First-principles data

crystal  symmetry  system  method  cell volume per atom [Å³/atom]
Pb2Sb2O5  P-3m1  -  DFT (LDA)  15.8
IrCo2Ni  P4/mmm  at 12 GPa  DFT-PBE  11.4
CaCH2Se3Cl  C2/m  -  DFT-PBEsol  20.3
Ge6SiC5  Cm  at a pressure of 12 GPa  GFN1-xTB (tight binding)  13.0